Simulation summary

With HSE, we obtain for Y<sub>2</sub>Fe<sub>3</sub>Si(10-10) surface (P6<sub>3</sub>/mmc) (d<sub>slab</sub> = 13.2 Å) (remark: doubtful: the result may have an error that comes from the set-up or the analysis) a maximum spin magnetic moment on a single atom of 2.942 Bohr magnetons.
With r²SCAN+rVV10, we obtain for ZnCo3Te4O12 (P-1) (remark: not the ground state) a maximum spin magnetic moment on a single atom of 2.631 Bohr magnetons and a mixing energy relative to CoTeO<sub>3</sub> and ZnTeO<sub>3</sub> in the Pnma structure of 0.079 meV/atom.
As measured, CoBr2 (P-3m1) has an ordered moment of 2.8 μB (hexagonal, for Co, neutron diffraction). With r²SCAN+rVV10, we obtain for cobalt(II) bromide (P-3m1) a maximum spin magnetic moment on a single atom of 2.605 Bohr magnetons.
With HSE12s, we obtain for a (100) slab of La<sub>3</sub>GeN (about 10 Å thick, orientation given in the ordered crystal's axes, with gadolinium in place of the outermost lanthanum) a maximum spin magnetic moment on a single atom of 6.924 Bohr magnetons.
Calculations on the neutral V<sub>In</sub> defect (site 3 of 4) in In<sub>4</sub>Al<sub>3</sub>P<sub>5</sub>Sb<sub>2</sub> (Cm) (periodic cell with 42 atoms) with M06-SX yield a maximum spin magnetic moment on a single atom of 0.145 Bohr magnetons.
Calculations on a neutral H interstitial in Na2TiGeO5 (P4/nmm) (36-atom cell) with r²SCAN (remark: doubtful: differences from other cells or methods may come from unequal k-meshes, smearings or other settings) yield a maximum spin magnetic moment on a single atom of 0.648 Bohr magnetons.
Calculations on CsGdTe<sub>4</sub> (P4/nbm) with HSE yield a maximum spin magnetic moment on a single atom of 7.103 Bohr magnetons.
With HSE12s, we obtain for VGe<sub>2</sub>O<sub>6</sub>(001) surface (C2/c) (d<sub>slab</sub> = 7.8 Å) a maximum spin magnetic moment on a single atom of 1.658 Bohr magnetons.
With GGA-PBEsol, we obtain for Mg<sub>2</sub>Y<sub>3</sub>CrS<sub>8</sub> (R-3m) a maximum spin magnetic moment on a single atom of 2.805 Bohr magnetons.
With r²SCAN, we obtain for a 2D sheet of InCrS<sub>3</sub> a maximum spin magnetic moment on a single atom of 2.943 Bohr magnetons.
Calculations on cerium bromide(0001) surface (P6<sub>3</sub>/m) (d<sub>slab</sub> = 12.9 Å) with GGA-PBEsol yield a maximum spin magnetic moment on a single atom of 1.046 Bohr magnetons.
With LDA, we obtain for a 2D sheet of MnPd<sub>2</sub>O<sub>6</sub> (P-31m) (1L) a maximum spin magnetic moment on a single atom of 2.661 Bohr magnetons.
Calculations on the Si<sub>As</sub> defect in K<sub>2</sub>Ca<sub>2</sub>PAs (P4mm) (1 out of 4) with r²SCAN (remark: doubtful) yield a maximum spin magnetic moment on a single atom of 0.458 Bohr magnetons.
With HSE03, we obtain for CrSb<sub>3</sub>S<sub>8</sub> (R-3m) a maximum spin magnetic moment on a single atom of 2.883 Bohr magnetons.
Calculations on a 2D sheet of NiBi<sub>2</sub>F<sub>8</sub> (C2/m) (1L) with HISS (remark: not the ground state) yield a maximum spin magnetic moment on a single atom of 1.811 Bohr magnetons.
Calculations on the Nb<sub>V</sub> defect in V<sub>2</sub>CdCl<sub>6</sub> (C2/m) (1 out of 6) with r²SCAN+rVV10 (remark: not the ground state) yield a maximum spin magnetic moment on a single atom of 2.617 Bohr magnetons.